[r2SCAN] rhombohedral AlHf6N (11-20) (R-3, No. 148), 12.4 Å thick film: workfunction = 3.69 eV
[r2SCAN+SOC] tetragonal Ru2LaGe2 (100) (I4/mmm, No. 139), 6.4 Å thick film: workfunction = 4.08 eV